{"compound": "AlH2F* on Al/Ir-terminated IrAl(110)", "method": "rev-vdW-DF2", "remark": "this method missed its lab check on binding energies; a bond is so stretched that an adsorbate may be little more than its pieces", "harmonic Gibbs free energy of adsorption at 10 Pa and 200 °C [eV]": -2.28, "harmonic Gibbs free energy of adsorption at 10 Pa and 300 °C [eV]": -2.04, "harmonic Gibbs free energy of adsorption at 10 Pa and 400 °C [eV]": -1.79}
{"compound": "C2H2 on the (10-15) surface of ruthenium", "method": "rev-vdW-DF2", "remark": "this method missed its lab check on binding energies", "harmonic Gibbs free energy of adsorption at 10 Pa and 200 °C [eV]": -2.15, "harmonic Gibbs free energy of adsorption at 10 Pa and 300 °C [eV]": -1.90, "harmonic Gibbs free energy of adsorption at 10 Pa and 400 °C [eV]": -1.65}
{"compound": "N2 on the (110) surface of molybdenum", "method": "RPBE//rev-vdW-DF2", "remark": "the same calculation in rev-vdW-DF2 missed its lab check on binding energies", "harmonic Gibbs free energy of adsorption at 10 Pa and 200 °C [eV]": 0.39, "harmonic Gibbs free energy of adsorption at 10 Pa and 300 °C [eV]": 0.63, "harmonic Gibbs free energy of adsorption at 10 Pa and 400 °C [eV]": 0.87}
{"compound": "CH3CH(CH3)OH on the (111) surface of iridium", "method": "rev-vdW-DF2", "remark": "this method missed its lab check on binding energies", "harmonic Gibbs free energy of adsorption at 10 Pa and 200 °C [eV]": 0.39, "harmonic Gibbs free energy of adsorption at 10 Pa and 300 °C [eV]": 0.64, "harmonic Gibbs free energy of adsorption at 10 Pa and 400 °C [eV]": 0.88}
{"compound": "SiHI3 adsorbed on Cu(111)", "method": "r²SCAN+rVV10//rev-vdW-DF2", "remark": "the same calculation in rev-vdW-DF2 missed its lab check on binding energies; some starts fell apart, so it may be short-lived", "harmonic Gibbs free energy of adsorption at 10 Pa and 200 °C [eV]": 0.13, "harmonic Gibbs free energy of adsorption at 10 Pa and 300 °C [eV]": 0.38, "harmonic Gibbs free energy of adsorption at 10 Pa and 400 °C [eV]": 0.64}
{"compound": "atomic Br adsorbed on Mo/Si-terminated tetragonal MoSi2(110)", "method": "r²SCAN+rVV10//rev-vdW-DF2", "remark": "the same calculation in rev-vdW-DF2 missed its lab check on binding energies", "harmonic Gibbs free energy of adsorption at 10 Pa and 200 °C [eV]": -2.38, "harmonic Gibbs free energy of adsorption at 10 Pa and 300 °C [eV]": -2.18, "harmonic Gibbs free energy of adsorption at 10 Pa and 400 °C [eV]": -1.98}
{"compound": "MoCl4 on β-Mo2N(001) with both Mo and N atoms in the terminating layer", "method": "rev-vdW-DF2", "remark": "this method missed its lab check on binding energies", "harmonic Gibbs free energy of adsorption at 10 Pa and 200 °C [eV]": -4.37, "harmonic Gibbs free energy of adsorption at 10 Pa and 300 °C [eV]": -4.07, "harmonic Gibbs free energy of adsorption at 10 Pa and 400 °C [eV]": -3.78}
{"compound": "AlBr adsorbed on Al/Sc-terminated Al3Sc(111)", "method": "r²SCAN+rVV10//rev-vdW-DF2", "remark": "the same calculation in rev-vdW-DF2 missed its lab check on binding energies", "harmonic Gibbs free energy of adsorption at 10 Pa and 200 °C [eV]": -1.35, "harmonic Gibbs free energy of adsorption at 10 Pa and 300 °C [eV]": -1.11, "harmonic Gibbs free energy of adsorption at 10 Pa and 400 °C [eV]": -0.87}
{"compound": "C2H4 adsorbed at the (011) face of IrSi with Si termination (axis convention b < a < c)", "method": "optB88-vdW//rev-vdW-DF2", "remark": "the same calculation in rev-vdW-DF2 missed its lab check on binding energies", "harmonic Gibbs free energy of adsorption at 10 Pa and 200 °C [eV]": 0.19, "harmonic Gibbs free energy of adsorption at 10 Pa and 300 °C [eV]": 0.45, "harmonic Gibbs free energy of adsorption at 10 Pa and 400 °C [eV]": 0.70}
{"compound": "NO adsorbed on the silicon-terminated (021) face of the C49 polymorph of TiSi2 (a axis shortest, b axis longest)", "method": "rev-vdW-DF2", "remark": "this method missed its lab check on binding energies; the surface itself rearranges", "harmonic Gibbs free energy of adsorption at 10 Pa and 200 °C [eV]": -1.47, "harmonic Gibbs free energy of adsorption at 10 Pa and 300 °C [eV]": -1.21, "harmonic Gibbs free energy of adsorption at 10 Pa and 400 °C [eV]": -0.95}
{"compound": "HCHO on the (110) surface of tungsten", "method": "optB88-vdW//rev-vdW-DF2", "remark": "the same calculation in rev-vdW-DF2 missed its lab check on binding energies", "harmonic Gibbs free energy of adsorption at 10 Pa and 200 °C [eV]": -1.11, "harmonic Gibbs free energy of adsorption at 10 Pa and 300 °C [eV]": -0.85, "harmonic Gibbs free energy of adsorption at 10 Pa and 400 °C [eV]": -0.59}
{"compound": "HCHO* on N/Ti-terminated TiN(100)", "method": "RPBE//rev-vdW-DF2", "remark": "the same calculation in rev-vdW-DF2 missed its lab check on binding energies", "harmonic Gibbs free energy of adsorption at 10 Pa and 200 °C [eV]": 0.59, "harmonic Gibbs free energy of adsorption at 10 Pa and 300 °C [eV]": 0.84, "harmonic Gibbs free energy of adsorption at 10 Pa and 400 °C [eV]": 1.10}